r2SCAN run on Hf4Ta2TlB8Bi (C2/c) finished: mass density = 11.37 g/cm3, energy above the convex hull of competing phases = 67 meV per atom, atomization energy per atom = 6.74 eV per atom, N(EF) = 0.26 per eV per atom
r2SCAN run on TaWC2 (R-3m) finished: mass density = 15.05 g/cm3, energy above the convex hull of competing phases = 230 meV per atom, atomization energy per atom = 7.99 eV per atom, N(EF) = 0.37 per eV per atom
r2SCAN run on Gd3Mg2Si3O11N (F222) finished: mass density = 5.83 g/cm3, energy above the convex hull of competing phases = 30 meV per atom, atomization energy per atom = 6.46 eV per atom
r2SCAN run on Rh2TiSn (Fm-3m) finished: mass density = 9.85 g/cm3, energy above the convex hull of competing phases = 78 meV per atom, atomization energy per atom = 5.41 eV per atom, N(EF) = 0.99 per eV per atom